Simulation summary

non-crystalline Ga-Zn oxide of metal composition Ga:Zn = 5:1, O atom (bonded to 3 Ga; 2.65 Å from the defect) at an O vacancy with one H 2.9 Å away (charge -1; as H on metal; the missing O was bonded to 3 Ga; the metals nearest to the vacant site are Ga at 1.5 Å, Ga at 1.6 Å, Ga at 2.1 Å, Ga at 3.1 Å and Ga at 3.5 Å) | LAK on r²SCAN geometries (remark: such values missed their lab check; a learned potential made the glass; metals trap two of the electrons) | NQCC C_Q for ¹⁷O 5.99 MHz
hydroxylated m-HfO2(-111) slab with 2.3 singly coordinated and 2.3 bridge-bonded OH groups per nm² of surface, C atom (bonded to 3 H and Zn) of intact adsorbed ZnMe2, coverage 0.76 per nm² | HSE06 ΔSCF on r²SCAN+rVV10 geometries (remark: its lab check passed, but had no case like this) | EB(C 1s) (adsorbate-free surface E_vac = 0, calibrated to one experimental line) 288.43 eV
ordered Hf0.5Zr0.5O2 (Pc, No. 7), F–La defect pair (F_O–La_Zr), polar orthorhombic phase, Hf and Zr in alternate (001) planes, charge +1, spin 1/2, on the O site with 2 Hf and 1 Zr at a mean 2.11 Å, about C1 symmetry, nucleus: La with 7 O at 2.29 to 2.94 Å and 1 F at 2.47 Å, part of the defect, 2.32 Å from the atom with the most spin | DD-PBE0 on HSE06 geometries (remark: a lower, rearranged state exists) | atomic spin population (Voronoi partitioning) 0.033 electrons
gaseous Pt(SiH3)2(CH3)2(CO)2 | ωB97X-D3(BJ) | electric dipole moment 2.42 D
wurtzite ZnO (P63mc), Ag on Zn's site next to N on O's site, charge 0, spin 1, about C1 symmetry, nucleus: Zn with 3 O at 1.95 to 1.98 Å and 1 N at 1.97 Å, 1.97 Å from the atom with the most spin | DD-PBE0 on HSE06 geometries (remark: the ground state is unsure) | eQV_zz/h (⁶⁷Zn) 5.63 MHz | atomic spin population (Voronoi partitioning) 0.024 electrons
one S atom on free-standing graphene with a trivacancy, where it lands | r²SCAN+rVV10 (remark: bonds of the sheet break open) | absolute height relative to the sheet midplane 0.61 Å | Bader net charge Q_S 0.43 e | PAW-sphere magnetic moment of S 0.00 μ_B | distance d(S–C) from the guest S to the sheet's closest C 1.73 Å | maximum displacement of the membrane atoms 0.55 Å | net spin magnetic moment μs 0.00 μ_B
silicon-doped c-SrTiO3 (Pm-3m) (Si on 12.5% of Ti sites, 2.1×10²¹ Si atoms per cm³), periodic array of neutral dopants, at the undoped r2SCAN lattice, no spin-orbit coupling | r2SCAN (remark: not checked against measurements) | EV(doped) − EV(undoped) with the host cores aligned 0.118 eV | Bloch spectral weight of the VB edge 98 % | atom-projected weight of Si at the valence band edge EV 0.0 % | conduction-band shift ΔEc relative to the undoped crystal, aligned at the host cores 0.051 eV | unfolded spectral weight of the conduction band minimum 76 % | Si character at the bottom of the conduction band 0.0 %
protonolysis reaction PtF6 + CH3CH(CH3)OH → Pt(CH3CH(CH3)O)F5 + HF in the gas phase | PBE0-D3(BJ) on a saddle from the learned potential OrbMol-v2 (remark: not checked against measurements; DFT didn't confirm this saddle; strong spin-orbit coupling is left out) | electronic energy of the step 1 of 2 transition state on the triplet surface relative to separated reactants -36.2 kJ mol⁻¹
amorphous GeS2, one HF molecule, at one cell's bottleneck, centred 2.38 Å from the nearest atom of the undisturbed glass, closest contact H to S 2.01 Å | transition-state theory on r²SCAN+rVV10 (remark: not checked against measurements; a learned potential made the glass; may hold only below about 10^4 Pa; uncertain by an order of magnitude or more; a real film may be far more permeable) | log10 permeability coefficient (mol m⁻¹ s⁻¹ Pa⁻¹) for that cell at 25 °C, dilute gas -14.1
gas-phase dissociative ionization e⁻ + ZrH(vinyl)3 → ZrH(vinyl)2 + C2H3⁺ + 2 e⁻ | CCSD(T)//ωB97X-D3(BJ) (remark: not checked against measurements) | thermochemical threshold at 0 K 12.12 eV
one Nb atom on a free-standing 1H-MoSe2 sheet with an O impurity on one Se site of the upper surface, at its deepest site | r²SCAN+rVV10 (remark: at its deepest site the atom has taken the place of one Mo, which it pushed off; a lower state that displaces an atom of the sheet isn't counted) | height relative to the layer mid-plane (negative below) 0.49 Å | Bader effective charge of Nb, positive for electron loss 1.53 e | atomic moment of niobium by Hirshfeld analysis 0.10 μ_B | total spin moment M_tot 1 μ_B | nearest-neighbor Nb–O distance 1.98 Å | nearest-neighbor Nb–Se distance 2.52 Å
cubic AlCo (Pm-3m, No. 221), bound Ar–vacancy pair, with the vacancy on the Co site,, Ar next to 8 Al and 6 Co, including the vacancy's formation, Ar taken from Ar gas, removed Co referred to the pure element | RPBE on rescaled r²SCAN geometries (remark: not checked against measurements; run without spin, though r2SCAN would give the crystal moments) | heat of solution without zero-point correction 9.16 eV | zero-point-corrected dissolution energy (zero-point term from r²SCAN) 9.20 eV
a-SiO2 with F at an areal density of 4.1 × 10¹⁴ cm⁻², etch step (*O)2SiF2 + CH3F(g) → (*O)SiF3 + *OCH3 (CH3F breaking the Si-O back bond; once the site has reacted with 1 HF), at the Si that starts bonded to F at 1.56, F at 1.57, O at 1.60 and O at 1.60 Å, whose 1.60 Å bond breaks, 1.45 nm² cell | r²SCAN+rVV10 (remark: one patch of a glass that a learned potential made; one site of one small amorphous model; the surface is metastable, as it has a lower form) | newly formed Si–F bond distance in the product state 1.56 Å | newly formed O–C bond distance in the product state 1.44 Å
Si0.5Ge0.5(100)-(2×1) with the dangling bond of every dimer atom saturated by one H, Zr atom (in Cl3Zr; bonded to 3 Cl, and to Si of the surface) of the adsorbed product of the step Si-H* + ZrCl4 → Si-ZrCl3* + HCl, coverage 0.82 per nm² | HSE06 ΔSCF on r²SCAN+rVV10 geometries (remark: not checked against measurements; one random arrangement of the alloy; the product may have lower forms; less sure, as electrons probably drifted into a level that the hole pulls down; less sure for a transition metal in a compound) | Zr 3d5/2 binding energy shift relative to Zr bonded to 4 Cl in gas-phase ZrCl4 -3.16 eV
hexagonal HfB2 (P6/mmm, No. 191), H_i migration, no tunneling, in the fastest direction, within the (001) plane, under 1 bar of H2, as if the solution stayed dilute and no compound formed | PBEsol + harmonic transition-state theory on rescaled r²SCAN geometries and vibrations (remark: not checked against measurements) | common logarithm of the permeability coefficient in atoms per metre per second at 100 °C -9.8 | common logarithm of the permeability coefficient in atoms per metre per second at 400 °C 2.9 | common logarithm of the permeability coefficient in atoms per metre per second at 800 °C 8.7
H2O2* dissociation to 2 OH* on Rh(111) pre-covered with 11.9 O atoms/nm², 1.01 nm² cell | RPBE//rev-vdW-DF2 (remark: not checked against measurements) | reaction energy E_rxn, non-interacting separate adsorbates -0.92 eV